DFT results

DFT-PBEsol predicts that AgCuIn2 in I4/mmm, #139 has a density of states within about 0.2 eV of the Fermi level of 0.336 states/eV per atom, a mean Fermi velocity of 10.75 10⁵ m/s, an elastic constant C11 of 111.2 GPa, an elastic constant C12 of 58.26 GPa, an elastic constant C13 of 75.49 GPa and an elastic constant C33 of 105.6 GPa. DFT-PBEsol gives CoPtSe4 in P2/m, #10 (+3% uniaxial strain along [010], other dimensions held) a density of states within about 0.2 eV of the Fermi level of 0.342 states/eV per atom. HISS+SOC predicts that TaNbSi3C5 in P3m1 (at 1.5 GPa) (remark: doubtful: the average over energy may be far from the value at the Fermi level itself, and can even change the other way) has a density of states within about 0.2 eV of the Fermi level of 0.235 states/eV per atom. DFT-HSE06 gives Si3CSn2 in Imm2, #44 (+0.75% biaxial strain in the (100) plane) a density of states within about 0.2 eV of the Fermi level of 0.070 states/eV per atom, an energy relative to the unstrained cell of 1.410 meV/atom and a mean in-plane stress, positive in tension of 1.396 GPa. DFT-r2SCAN predicts that Na2CdF6 in Fm-3m (remark: doubtful: a missing or small moment may come from starting with too little spin, or none) has a density of states within about 0.2 eV of the Fermi level of 0.749 states/eV per atom. DFT-PBEsol gives ordered Nb0.25Ta0.75 in P4/mmm, #123 a density of states within about 0.2 eV of the Fermi level of 1.394 states/eV per atom, a mean Fermi velocity of 5.127 10⁵ m/s, a shear modulus (Hill average) of 60.22 GPa, a Young's modulus (Hill average) of 164.3 GPa, an elastic constant C11 of 285.1 GPa and an elastic constant C12 of 161.5 GPa. DFT (LDA) gives MgLa2Al in P4/mmm, #123 a density of states within about 0.2 eV of the Fermi level of 0.916 states/eV per atom and a mean Fermi velocity of 2.880 10⁵ m/s. DFT (LDA) predicts that CrB4 in Immm (-0.8% uniaxial strain along [100]) has a density of states within about 0.2 eV of the Fermi level of 0.090 states/eV per atom, an energy relative to the unstrained cell of 0.700 meV/atom and a uniaxial stress, positive in tension of -3.852 GPa. PBEsol+D3(BJ) gives SrCu in R-3m, #166 (-3% uniaxial strain along [0001]) a density of states within about 0.2 eV of the Fermi level of 0.565 states/eV per atom and a mean Fermi velocity of 4.804 10⁵ m/s. DFT-HSE06 predicts that Ca2CuSi in Fm-3m has a density of states within about 0.2 eV of the Fermi level of 0.355 states/eV per atom, a mean Fermi velocity of 6.053 10⁵ m/s, a shear modulus (Hill average) of 24.30 GPa, a Young's modulus (Hill average) of 62.14 GPa, an elastic constant C11 of 60.68 GPa and an elastic constant C12 of 39.88 GPa. DFT-r2SCAN predicts that TiWVC3 in P3m1, #156 (-0.5% biaxial strain in the (10-10) plane) has a density of states within about 0.2 eV of the Fermi level of 0.458 states/eV per atom, an energy relative to the unstrained cell of 1.047 meV/atom and a mean in-plane stress, positive in tension of -3.415 GPa. OFR2 predicts that YAuIn in P-62m, #189 (on the lattice of YPdIn) (remark: doubtful) has a density of states within about 0.2 eV of the Fermi level of 0.309 states/eV per atom. DFT-HSE06 predicts that Ti4PtZn in P4/mmm, #123 has a density of states within about 0.2 eV of the Fermi level of 0.456 states/eV per atom. AM05 gives ScPd2Ag in P4/mmm, #123 a density of states within about 0.2 eV of the Fermi level of 0.370 states/eV per atom and a mean Fermi velocity of 2.393 10⁵ m/s. PBEsol+SOC predicts that CoPt7 in Fm-3m, #225 (remark: doubtful) has a density of states within about 0.2 eV of the Fermi level of 1.462 states/eV per atom. DFT-HSE06 predicts that ordered CaHf0.5Zr0.5Sb2 in P2/m, #10 has a density of states within about 0.2 eV of the Fermi level of 0.149 states/eV per atom. r2SCAN+SOC gives Ti2Ge in P-62m, #189 a density of states within about 0.2 eV of the Fermi level of 0.562 states/eV per atom. vdW-DF-cx gives Ca2CuZnO4 in P4/mmm, #123 a density of states within about 0.2 eV of the Fermi level of 0.086 states/eV per atom. DFT-r2SCAN predicts that HfPd5 in Cmmm, #65 has a density of states within about 0.2 eV of the Fermi level of 0.345 states/eV per atom. DFT (LDA) predicts that ZrPtS3Te in P3m1, #156 has a density of states within about 0.2 eV of the Fermi level of 0.241 states/eV per atom. DFT-r2SCAN gives ordered TaCuSiAs0.5P0.5 in P4mm, #99 a density of states within about 0.2 eV of the Fermi level of 0.353 states/eV per atom. DFT-HSE06 gives MgY3N in Pm-3m (-3% biaxial strain in the (001) plane) (remark: doubtful: the average over energy may be far from the value at the Fermi level itself, and can even change the other way) a density of states within about 0.2 eV of the Fermi level of 0.763 states/eV per atom. r2SCAN+SOC predicts that CaAuZn2Pb in I4mm, #107 has a density of states within about 0.2 eV of the Fermi level of 0.412 states/eV per atom. DFT-r2SCAN predicts that Sc3NiAl5 in P-62m, #189 has a density of states within about 0.2 eV of the Fermi level of 0.324 states/eV per atom. DFT-HSE06 gives V5RuGa2 in P-4m2, #115 a density of states within about 0.2 eV of the Fermi level of 0.735 states/eV per atom. DFT-r2SCAN predicts that PrCoSi in P4/nmm, #129 (remark: 4f moments left out) has a density of states within about 0.2 eV of the Fermi level of 0.489 states/eV per atom, a spin polarisation near the Fermi level of 13.39 % and a largest spin moment on one atom of 0.590 μB. OFR2 gives Mn2OsSi in Pmmm, #47 (+2.4% biaxial strain in the (100) plane) (remark: doubtful) a density of states within about 0.2 eV of the Fermi level of 0.409 states/eV per atom, a mean Fermi velocity of 3.058 10⁵ m/s, a spin polarisation near the Fermi level of 93.99 %, a largest spin moment on one atom of 2.952 μB, an energy relative to the unstrained cell of 18.07 meV/atom and a mean in-plane stress, positive in tension of 9.585 GPa. DFT-PBEsol gives Y3TiN4 in Cmmm (on the lattice of Y3ZrN4) a density of states within about 0.2 eV of the Fermi level of 0.209 states/eV per atom. HISS+SOC gives ZnAu2Al in P4/mmm (on the lattice of MgAu2Al) a density of states within about 0.2 eV of the Fermi level of 0.186 states/eV per atom and a mean Fermi velocity of 13.78 10⁵ m/s. DFT-r2SCAN predicts that SrMgZnGa2 in I-4m2 (-0.75% biaxial strain in the (110) plane) has a density of states within about 0.2 eV of the Fermi level of 0.384 states/eV per atom, an energy relative to the unstrained cell of 0.883 meV/atom and a mean in-plane stress, positive in tension of -0.815 GPa. r2SCAN+rVV10 gives CuGePS in R3m, #160 (+2.25% shear strain between [1-100] and [11-20]) a density of states within about 0.2 eV of the Fermi level of 0.048 states/eV per atom. DFT-PBEsol gives Sc3Ir2Ag in P4/mmm (remark: doubtful) a density of states within about 0.2 eV of the Fermi level of 0.440 states/eV per atom.